{"formula": "hydroxylated m-HfO₂(1̄11) (2.3 terminal OH, 2.3 bridging OH and 2.3 H₂O per nm²)", "case": "reaction O-H* + ZrCp(NMe2)3 → O-Zr(C5H5)(NMe2)2* + HNMe2 (first ligand exchange), 1.31 nm² simulation cell", "xc": "HSE06-D3(BJ)//r2SCAN+rVV10", "remark": "r2SCAN+rVV10 missed its lab check on barriers; includes a rearrangement after desorption", "energetic span δE, max(E_j − E_i) with state j after state i, desorption included [eV]": 0.20}
{"formula": "inward diffusion of B at the Si-terminated PtSi(011) surface", "case": "axes b < a < c, 1.3 B atoms/nm², from its most stable site on the surface to that up to 2.37 Å deep", "xc": "BEEF-vdW on rescaled rev-vdW-DF2 geometries", "remark": "not checked against measurements; metastable, as a structure with a displaced host atom lies lower; a lower route may have been missed; a lower minimum on the outer side makes the barrier from there higher; the saddle leads to a state with a displaced host atom", "overall activation barrier E_a (not ZPE-corrected) [eV]": 1.17}
{"formula": "fluorinated α-Al₂O₃(0001), θ(F) = 10.2 nm⁻²", "case": "ligand transfer F* + SiHCl(CH3)2 → H* + SiFCl(CH3)2, which hands H to a top Al atom (originally bonded to 2 O and 2 F), in-plane supercell area: 1.37 nm2", "xc": "HSE06-D3(BJ)//r2SCAN+rVV10", "remark": "r2SCAN+rVV10 missed its lab check on barriers; a more strongly bound state lies off this path; the starting site has a lower form", "highest overall barrier between any state and a later state, with the desorption step counted [eV]": 0.82}
{"formula": "SiO₂(101) (α-cristobalite, 4.9 single silanols/nm²)", "case": "reaction O-Si(OEt)3* + OH → O-Si(OEt)2(OCHMe)* + H2O (hydrogen abstraction by a radical; following O-H* + Si(OEt)4 → O-Si(OEt)3* + EtOH; the grafted Si is bonded to one O of the surface), computational cell spanning 1.63 nm^2", "xc": "HSE06-D3(BJ)//r2SCAN+rVV10", "remark": "not checked against measurements; no saddle was found", "overall barrier height including desorption, max(E_j − E_i) over all states i and later states j [eV]": 0.67}
{"formula": "hydrogen in-diffusion at Pd(111)", "case": "θ_H = 10.1 nm⁻² (6 atoms/cell), least-bound adatom, IS: lowest on-surface minimum, FS: lowest subsurface minimum at depth ≤ 2.15 Å, rest of the adlayer still adsorbed", "xc": "rev-vdW-DF2", "remark": "not checked against measurements", "overall activation barrier E_a (not ZPE-corrected) [eV]": 0.45, "ZPE-corrected barrier minus uncorrected barrier [eV]": 0.01, "rate prefactor ν at 300 °C [s⁻¹]": 9.1e+12}
{"formula": "m-ZrO₂(1̄11) fluorinated to 18.0 F per nm²", "case": "ligand transfer F* + SOCl2 → Cl* + SOFCl, which hands Cl to a top Zr atom (originally bonded to 5 F and 3 O), in-plane supercell area: 1.33 nm2", "xc": "HSE06-D3(BJ)//r2SCAN+rVV10", "remark": "r2SCAN+rVV10 missed its lab check on barriers; a lower path may exist; other bonds change too; the barrier may be largely the molecule's release from another site; the ligand ends on another atom; the products lie above the transition state; the saddle covers only part of the step; the saddle may be that of another motion; the starting site has a lower form; the surface is metastable, as it has a lower form", "highest overall barrier between any state and a later state, with the desorption step counted [eV]": 1.07}
{"formula": "fluorinated β-Ga2O3(010), with 11.6 F per nm²", "case": "ligand transfer F* + Zn(CH3)2 → CH3* + ZnF(CH3), which hands CH3 to a top Ga atom (originally bonded to 3 F and 2 O), 1.37 nm² cell", "xc": "r2SCAN+rVV10", "remark": "this method missed its lab check on barriers; no saddle was found; the product has a lower form; the surface is metastable, as it has a lower form", "highest overall barrier between any state and a later state, with the desorption step counted [eV]": 2.41}
{"formula": "β-Si₃N₄(0001) bearing 6.0 NH₂ groups and 6.0 NH groups per nm²", "case": "reaction N-H* + RuCp2 → N-Ru(C5H5)* + CpH (first ligand exchange), 1.50 nm² simulation cell", "xc": "ωB97M-V//r2SCAN+rVV10", "remark": "r2SCAN+rVV10 missed its lab check on barriers; the path ends above the lowest product, and the step's own rise may be far lower", "energetic span δE, max(E_j − E_i) with state j after state i, desorption included [eV]": 3.45}
{"formula": "outward diffusion of O at the Si-terminated tetragonal MoSi2(112) surface", "case": "the most weakly bound atom of an adsorbed layer of 9.7 O atoms/nm² (8 per cell), with the others left on the surface, from its most stable site up to 2.15 Å deep to that on the surface", "xc": "RPBE on rescaled rev-vdW-DF2 geometries", "remark": "not checked against measurements; the layer reconstructs the surface, and other reconstructions may be lower; a whole plane shifted sideways, so it may depend on the slab's size; metastable, as a structure with a displaced host atom lies over 1 eV lower", "overall activation barrier E_a (not ZPE-corrected) [eV]": 0.30}
{"formula": "Si(100)-(2×1), with one H on each dimer atom", "case": "reaction Si-H* + Cu(dmap)2 → Si-Cu(dmap)* + Hdmap (ligand exchange on a hydrogen-ended surface; dmap = 1-dimethylamino-2-propoxo), 1.18 nm² cell", "xc": "HSE06-D3(BJ)//r2SCAN+rVV10", "remark": "not checked against measurements; a lower path may exist; the saddle may be that of another motion", "energetic span δE, max(E_j − E_i) with state j after state i, desorption included [eV]": 1.12}
{"formula": "F/H-terminated AlN(101̄0) (one F per surface Al, one H per surface N)", "case": "etch step *Al + *NH2 + HCl(g) → *Al-Cl + NH3(g) (HCl turning NH2 into NH3; once the site has reacted with 1 HCl), lateral cell size: 0.93 nm²", "xc": "HSE06-D3(BJ)//r2SCAN+rVV10", "remark": "not checked against measurements; a higher saddle may lie on the way; includes a rearrangement after desorption; includes the relief of any strain from the step before; the saddle covers only a later part of the step", "maximum energy increase from any state to any later state along the reaction path, counting desorption [eV]": 2.54}
{"formula": "F migration (inward) at ZrSi₂(021) (Si termination)", "case": "axes c < a < b, the most weakly bound atom of an adsorbed layer of 9.8 F atoms/nm² (6 per cell), with the others left on the surface, from its most stable site up to 2.58 Å deep to that 2.58 to 5.16 Å deep", "xc": "r2SCAN+rVV10 on rescaled rev-vdW-DF2 geometries", "remark": "not checked against measurements; metastable, as a structure with a displaced host atom lies lower; the saddle leads to a state with another adatom moved", "overall activation barrier E_a (not ZPE-corrected) [eV]": 0.81}
{"formula": "fluorinated wurtzite ZnO(10-10), with 11.9 F per nm²", "case": "ligand transfer F* + SiF3Cl → Cl* + SiF4, which hands Cl to a top Zn atom (originally bonded to 4 F and 1 O), 1.34 nm² cell", "xc": "rev-vdW-DF2//r2SCAN+rVV10", "remark": "r2SCAN+rVV10 missed its lab check on barriers; a higher saddle may lie on the way; other bonds change too; the product has a lower form; the saddle covers only a later part of the step; the saddle may be that of another motion; the surface is metastable, as it has a lower form", "highest overall barrier between any state and a later state, with the desorption step counted [eV]": 0.51}
{"formula": "inward migration of N at the (111) surface of ferromagnetic Ni", "case": "2.1 N/nm², most stable site at depth ≤ 2.15 Å → most stable site at 2.15–4.3 Å depth", "xc": "RPBE on rescaled rev-vdW-DF2 geometries", "remark": "the same calculation in rev-vdW-DF2 missed its lab check", "overall activation barrier E_a (not ZPE-corrected) [eV]": 1.83}
{"formula": "α-AlF3(01-12) at its fivefold site", "case": "ligand transfer F* + SiBr4 → Br* + SiFBr3, which hands Br to a top Al atom (originally bonded to 5 F), 1.92 nm² cell", "xc": "rev-vdW-DF2//r2SCAN+rVV10", "remark": "r2SCAN+rVV10 missed its lab check on barriers; a more strongly bound state lies off this path; the ligand ends on another atom", "highest overall barrier between any state and a later state, with the desorption step counted [eV]": 0.39}
{"formula": "sulfur in-diffusion at Ta(110)", "case": "1.6 S/nm², most stable site at depth ≤ 2.15 Å → most stable site at 2.15–4.3 Å depth", "xc": "BEEF-vdW on rescaled rev-vdW-DF2 geometries", "remark": "not checked against measurements; a host atom moved far off its site; the saddle leads to a state with a displaced host atom", "overall activation barrier E_a (not ZPE-corrected) [eV]": 1.89}
{"formula": "outward migration of carbon at Ru(101̄1)", "case": "C areal density 1.5 nm⁻², from the energetically preferred site 2.15–4.3 Å below the surface to that in the top 2.15 Å", "xc": "r2SCAN+rVV10 on rescaled rev-vdW-DF2 geometries", "remark": "the same calculation in rev-vdW-DF2 missed its lab check", "overall activation barrier E_a (not ZPE-corrected) [eV]": 1.65}
{"formula": "five-coordinate site of ScF₃(100)", "case": "ligand transfer F* + SiCl4 → Cl* + SiFCl3, which hands Cl to a top Sc atom (originally bonded to 5 F), in-plane supercell area: 1.62 nm2", "xc": "rev-vdW-DF2//r2SCAN+rVV10", "remark": "r2SCAN+rVV10 missed its lab check on barriers; a more strongly bound state lies off this path", "highest overall barrier between any state and a later state, with the desorption step counted [eV]": 0.35}
{"formula": "oxygen in-diffusion at Cu(100)", "case": "θ_O = 5.1 nm⁻² (3 atoms/cell), least-bound adatom, IS: lowest on-surface minimum, FS: lowest subsurface minimum at depth ≤ 2.15 Å, rest of the adlayer still adsorbed", "xc": "RPBE on rescaled rev-vdW-DF2 geometries", "remark": "not checked against measurements", "overall activation barrier E_a (not ZPE-corrected) [eV]": 1.65}
{"formula": "inward diffusion of P at the TiN(100) surface", "case": "1.4 P/nm², surface → subsurface (2.15–4.3 Å), most stable sites", "xc": "RPBE on rescaled rev-vdW-DF2 geometries", "remark": "not checked against measurements; the saddle leads to a state with a displaced host atom", "overall activation barrier E_a (not ZPE-corrected) [eV]": 8.79}
{"formula": "outward diffusion of C at the Mo(111) surface", "case": "1.9 C atoms/nm², from its most stable site up to 2.15 Å deep to that on the surface", "xc": "RPBE on rescaled rev-vdW-DF2 geometries", "remark": "the same calculation in rev-vdW-DF2 missed its lab check", "overall activation barrier E_a (not ZPE-corrected) [eV]": 1.47}
{"formula": "outward migration of oxygen at Rh(111)", "case": "θ_O = 14.2 nm⁻² (8 atoms/cell), least-bound atom, IS: lowest minimum at depth 2.15–4.3 Å, FS: lowest subsurface minimum at depth ≤ 2.15 Å, rest of the adlayer still adsorbed", "xc": "RPBE on rescaled rev-vdW-DF2 geometries", "remark": "not checked against measurements", "overall activation barrier E_a (not ZPE-corrected) [eV]": 1.11}
{"formula": "RuAl(110) with 1.0 Cl per nm² on its terrace", "case": "etch step *RuCl2 + *Cl → RuCl3(g) (the Ru is an adatom, and takes Cl from the terrace), 1.00 nm² cell", "xc": "rev-vdW-DF2//r2SCAN+rVV10", "remark": "not checked against measurements; its electronic state is in doubt; r2SCAN+rVV10's magnetism here may be an artefact; the open-shell product is less sure", "highest overall barrier between any state and a later state, with the desorption step counted [eV]": 5.43}
{"formula": "fluorine in-diffusion at Ir(111)", "case": "the most weakly bound atom of an adsorbed layer of 5.2 F atoms/nm² (3 per cell), with the others left on the surface, from its most stable site on the surface to that 2.15 to 4.3 Å deep", "xc": "BEEF-vdW on rescaled rev-vdW-DF2 geometries", "remark": "not checked against measurements; metastable, as a structure with another adatom moved lies lower; the saddle leads to a state with a displaced host atom; the saddle leads to a state with another adatom moved", "overall activation barrier E_a (not ZPE-corrected) [eV]": 6.40}
{"formula": "SnO₂(110) (rutile, P4_2/mnm, clean surface)", "case": "etch step *OH + *OH → *O + H2O(g) (H2O forming from OH and a neighbouring OH; once the site has reacted with 2 HCl), lateral cell size: 1.29 nm²", "xc": "r2SCAN+rVV10", "remark": "not checked against measurements; a better way to the gas may need less; sensitive to the slab's thickness; the initial surface may have a lower form", "maximum energy increase from any state to any later state along the reaction path, counting desorption [eV]": 3.67}
{"formula": "CdF₂(111)", "case": "ligand transfer F* + BCl3 → Cl* + BFCl2, which hands Cl to a top Cd atom (originally bonded to 7 F), in-plane supercell area: 1.50 nm2", "xc": "RPBE//r2SCAN+rVV10", "remark": "r2SCAN+rVV10 missed its lab check on barriers; a barrierless path may exist; a more strongly bound state lies off this path; the saddle may be that of another motion", "highest overall barrier between any state and a later state, with the desorption step counted [eV]": 0.13}
{"formula": "(0001) surface of GaN with an Cl : top-Ga ratio of 3 : 4", "case": "ligand transfer Cl* + Hacac → acac* + HCl, which hands acac to a top Ga atom (originally bonded to 3 N and 2 Cl), in-plane supercell area: 1.05 nm2", "xc": "r2SCAN+rVV10", "remark": "this method missed its lab check on barriers; a higher saddle may lie on the way; includes a rearrangement after desorption; other bonds change too; the polar slab has an unscreened field", "highest overall barrier between any state and a later state, with the desorption step counted [eV]": 0.84}